Simulation summary

## antiparallel bilayer of WGe2N4 in AbBcBbA CbBaBbC stacking, sites labeled bottom to top, uppercase for anions and lowercase for cations
rev-vdW-DF2 results
remark: not checked against measurements
E_VBM − E_vac (top side): -5.473 eV
E_CBM w.r.t. the vacuum above the top surface: -4.242 eV